Simulation summary

Within r²SCAN, Ag$_{2}$SSnTe$_{2}$ (space group Cc) is found to have a density of 5.70 g/cm³ and a cohesive energy of 2.96 eV/atom.
Bi$_{17}$In$_{7}$O$_{36}$ (space group P1) (NM calculation) was studied in r2SCANh, where its density equals 8.40 g/cm³.
AgMg2AlSe4 (space group Pmn21) was studied in r²SCAN, where its density equals 4.07 g/cm³, its energy above competing phases equals -1 meV/atom and its cohesive energy equals 3.61 eV/atom.
Mo3Se4 (space group R-3) was studied in r2SCAN+rVV10, where its density equals 6.70 g/cm³, its cohesive energy equals 4.71 eV/atom and its states at Fermi level equals 0.647 per eV per atom. In experiments on it, the density is 6.81 g/cm³ (rhombohedral Chevrel phase).
Within r²SCAN, Pt$_{4}$Rh$_{4}$V (space group I4/mmm) is found to have a density of 16.08 g/cm³, an energy above competing phases of -38 meV/atom, a cohesive energy of 5.77 eV/atom and a states at Fermi level of 0.76 per eV per atom.
Sc3CuSi2 (space group Pnma) was studied in r2SCAN+rVV10, where its density equals 3.86 g/cm³, its energy above competing phases equals 34 meV/atom, its cohesive energy equals 5.11 eV/atom and its states at Fermi level equals 0.58 per eV per atom.
Within r²SCAN, T-GdO$_{4}$Ta is found to have a density of 8.72 g/cm³, an energy above competing phases of 16 meV/atom and a cohesive energy of 7.39 eV/atom.
B$_{12}$O$_{54}$PdS$_{11}$ (space group P1) was studied in r2SCAN+rVV10, where its density equals 2.91 g/cm³, its energy above competing phases equals 58 meV/atom and its cohesive energy equals 5.11 eV/atom.